Computed values

transition-state theory on rev-vdW-DF2//r2SCAN+rVV10 predicts that the reaction [C2H3O2]* + Hf(NO3)4 → NO3* + [C2H3O2]Hf(NO3)3* at a full inhibitor layer of acetic acid (bound by AcOH → C2H3O2* + ½ H2; 7.4 per nm²) on bare (110) face of tungsten (at a gas pressure of 10 Pa, in a 1.48 nm² simulation cell) (remark: not checked against measurements; from a constrained structure, not a true saddle; its electronic state is in doubt; the adsorbed precursor is ionized, so this holds only at about one per cell; with estimated vibrations) has a log10 k_fwd (k_fwd in s⁻¹, adsorbed reactant) at 250 °C of -32.6.

r2SCAN+rVV10 gives an unsupported (111) nanosheet comprising 5 cationic layers of orthorhombic Pca21-Hf0.5Zr0.5O2 (polar axis c, Hf and Zr in alternate planes, in-plane lattice relaxed, with areas as cut, bare) (remark: not checked against measurements) a separation of cation layers 1 and 2 (layer 1 at the face with positive polarization charge) of 2.990 Å, a separation of cation layers 2 and 3 (layer 1 at the face with positive polarization charge) of 3.000 Å, a separation of cation layers 3 and 4 (layer 1 at the face with positive polarization charge) of 3.000 Å and a separation of cation layers 4 and 5 (layer 1 at the face with positive polarization charge) of 2.989 Å.

r2SCAN+rVV10 gives ZrO2 (polar orthorhombic, No. 29) doped with Y on 6.25% of cation sites and F on 3.12% of anion sites (fully relaxed, single Zr30Y2O62F2 SQS) (remark: not checked against measurements) a ⟨ε∞⟩ of 4.93.

rev-vdW-DF2//r2SCAN+rVV10 gives the reaction [C6H6N]* + RuCp2 → C5H5* + [C6H6N]Ru(C5H5) (RuCp2 = bis(cyclopentadienyl)ruthenium) at a full inhibitor layer of aniline (bound by aniline → C6H6N* + ½ H2; 4.5 per nm²) on TiN(100) (clean surface) (cell footprint 1.78 nm²) (remark: not checked against measurements; from a constrained structure, not a true saddle; its electronic state is in doubt) a surface reaction barrier starting from the adsorbed state of 5.11 eV.

optB88-vdW//rev-vdW-DF2 gives the reaction Al(Cp)* → Al* + (Cp)* on Al/Ni-terminated NiAl(110) (remark: this method puts whole depositions too far uphill) a surface reaction energy ΔE, each adsorbate in its own cell of 1.30 eV.

rev-vdW-DF2 gives the reaction Ir(C2H4)(acac)* → Ir(C2H4)* + acac* on Ir(111) (acac: acetylacetonate) (remark: this method puts whole depositions too far uphill) a surface reaction energy ΔE, each adsorbate in its own cell of 0.00 eV.

r2SCAN on r2SCAN+rVV10 geometries predicts that the reaction Si-O + HF → Si-F + H-O of one molecule with one Si-O bond in porous organosilicate glass (SiCOH) with a CH3:Si ratio of 2:3 (Si27C18O45H54 model) (for a single site chosen for its low-energy product, bond length 1.63 Å, the Si under attack bound to 3 O and 1 C and the departing O to 2 Si at 138° to that bond) (remark: the same calculation in r2SCAN+rVV10 missed its lab check on reaction energies; the glass is a bond-switching model) has a reaction energy ΔE referenced to the isolated molecule and the bare glass, negative if favorable of -0.60 eV.

RPBE gives SiH2/Ru(0001), clean surface (coverage 0.99 × 10¹⁴ cm⁻², molecular state) (remark: partly dissociated, with a bond stretched by over 18%; at best metastable, as a reacted form is lower in r2SCAN+rVV10) a min. d(Si–Ru), adsorbate Si to surface Ru of 2.39 Å.

scalar-relativistic ωB97M-V predicts that the Te + Te system (two neutral atoms in free space) (lowest potential curve found, separated-atom asymptote set to zero) (remark: not checked against measurements) has an interatomic potential at 1.4 Å of 62.55 eV, an interatomic potential at 1.5 Å of 42.27 eV, an interatomic potential at 1.6 Å of 28.05 eV, an interatomic potential at 1.8 Å of 10.90 eV, an interatomic potential at 2 Å of 2.556 eV and an interatomic potential at 2.2 Å of -1.165 eV.

CCSD(T)-corrected RPA+rSE//r2SCAN+rVV10 predicts that SiH4 on the pristine trigonal α-quartz SiO2 (0001) surface closed by siloxane bridges (coverage 0.70 × 10¹⁴ cm⁻², molecular state) (remark: not checked against measurements) has an adsorption energy, negative when adsorption is favourable of -0.15 eV.

r2SCAN+rVV10 predicts that HfCp(NMe2)3 adsorbed on fluorinated monoclinic ZrO2(-111), with 18.0 F per nm² (coverage 0.75 per nm², intact) (remark: the surface is metastable, as it has a lower form; a bond of the surface opens) has a min. d(N–Zr), adsorbate N to surface Zr of 2.21 Å, a largest Δd(Hf-N) on adsorption of 0.308 Å, a largest Δd(Hf-C) on adsorption of -0.054 Å and a largest Δd(C-N) on adsorption of 0.050 Å.

LAK predicts that 211 MAX phase Ta2AlC (remark: not checked against measurements) has a total Fermi surface area, summed over both spins of 21.6 Å⁻², an average carrier speed at the Fermi level of 7.38 ×10⁵ m/s and a density of states at the Fermi level of 0.298 states/(eV atom).